{"compound": "Ni10Au2In3Bi", "space_group": "Pmmm", "method": "MACE-MPA-0 (machine-learned potential)", "compression modulus [GPa]": 136}
{"compound": "Ca2AgSbS4", "space_group": "Imma", "system": "Imma configuration, 62% heteroatomic pairs", "method": "MACE-MPA-0 (machine-learned potential)", "compression modulus [GPa]": 63}
{"compound": "IrSi", "space_group": "P63/mmc", "method": "PBEsol", "compression modulus [GPa]": 234}
{"compound": "AlGeSb", "space_group": "P-3m1", "method": "PET-MAD-S 1.6 (machine-learned potential)", "compression modulus [GPa]": 54}